Simulation summary

compound	case	theory	remark	F 1s binding energy (referenced to the vacuum level of the adsorbate-free surface, calibrated to one measured line) [eV]
clean GaN(10-10)	F atom (bonded to Ga of the surface; F-surface Ga 1.75 Å) of reacted SF6 (split into F3S (on N), F (on N) and 2 × F (on Ga)), coverage = 1.01/nm2	HSE06 ΔSCF on r²SCAN+rVV10 geometries	its lab check passed, but had no case like this; other products may be lower	688.36